| compound | space group | functional | density [g/cm3] | atomization energy per atom [eV/atom] |
|---|---|---|---|---|
| CsHBr2 | C2/m | r²SCAN | 3.72 | 2.58 |